| Compound | Symmetry | System | Method | Remark | DOS near E$_F$ (about ±0.2 eV) [states/eV per atom] |
|---|---|---|---|---|---|
| Ba3Pd2Zn4 | C2/m | (001) surface, 8.8 Å film | r²SCAN+SOC | doubtful | 0.709 |
| (110)-oriented tetragonal TaPd$_5$Zn$_4$ surface | P4/mmm | t$_{film}$ = 4.0 Å | vdW-DF2 | - | 0.611 |
| (10$\bar{1}$0)-oriented hexagonal ZrPdSi surface | P$\bar{6}$2m | t$_{film}$ = 11.4 Å | r²SCAN+SOC | - | 0.568 |
| AuIn4Sb | R-3m | (11-20) surface, 6.9 Å film | HSE12s | - | 0.396 |